Formula & Symmetry & Functional & Remark & Energy of formation [eV/atom] \\
\hline
NbW$_4$MoC$_6$ & P-6m2 & PET-OMat-S (machine-learned potential) & - & -0.19 \\
TiVInC & P6$_3$mc & PBEsol & - & -0.60 \\
LaRhGa & C2/m & SevenNet-l3i5 (machine-learned potential) & doubtful: it relaxed to a cell whose proportions differ from the given one's by over 8% & -0.79 \\
Zr$_2$PdAl$_2$ & P4/mbm & PBEsol & - & -0.63 \\
Sc$_2$Cu$_2$Zn & Immm & MACE-MPA-0 (machine-learned potential) & - & -0.27 \\
CdZr$_3$N$_4$ & I4/mmm & r²SCAN+D3(BJ)+SOC & - & -1.43 \\
MgCdO$_2$ & R3m & PBEsol+D3(BJ) & - & -1.84 \\
NbAl & Cmcm & vdW-DF3-opt2 & - & -0.23 \\